compound  theory  remark  n (λ = 633 nm)
amorphous IZO (Zn:In = 54:46)  r2SCAN with HSE06's shift  a learned potential made the glass  2.177
amorphous Si–C–O–H (43 at.% Si, 40 at.% C, 9 at.% O and 8 at.% H, ρ = 2.671 g/cm³)  r2SCAN with HSE06's shift  a learned potential made the glass; this method failed a lab check: refractive index  2.510
amorphous B₀.₆₁₁C₀.₀₈₄N₀.₃₀₅:H (5 at.% H, ρ = 2.771 g/cm³)  r2SCAN with HSE06's shift  a learned potential made the glass; this method failed a lab check: refractive index  2.729
amorphous tin gallium indium germanium oxide (Ga/(Sn+Ga+In+Ge) = 0.26, In/(Sn+Ga+In+Ge) = 0.26, Ge/(Sn+Ga+In+Ge) = 0.2)  r2SCAN with HSE06's shift  a learned potential made the glass  1.992
amorphous Si–C–O–H (5 at.% Si, 40 at.% C, 5 at.% O and 50 at.% H, ρ = 1.916 g/cm³)  r2SCAN with HSE06's shift  a learned potential made the glass; this method failed a lab check: refractive index  1.906
amorphous C40B25Si21N14 at 2.907 g/cm³  r2SCAN with HSE06's shift  a learned potential made the glass; this method failed a lab check: refractive index  2.777
amorphous Si62N18H14O6 at 2.112 g/cm³  r2SCAN with HSE06's shift  a learned potential made the glass; this method failed a lab check: refractive index  3.059
amorphous Si–C–O–H (17 at.% Si, 29 at.% C, 10 at.% O and 44 at.% H, ρ = 2.329 g/cm³)  r2SCAN with HSE06's shift  a learned potential made the glass; this method failed a lab check: refractive index  2.014
amorphous Zn56Ge30Sn14 oxide  r2SCAN with HSE06's shift  a learned potential made the glass  1.940
amorphous Zn60W20In11Si9 oxide  r2SCAN with HSE06's shift  a learned potential made the glass  1.929
amorphous H48B22N22C8 at 1.651 g/cm³  r2SCAN with HSE06's shift  a learned potential made the glass; this method failed a lab check: refractive index  1.829
amorphous B36C24Si22N18 at 2.424 g/cm³  r2SCAN with HSE06's shift  a learned potential made the glass; this method failed a lab check: refractive index  2.819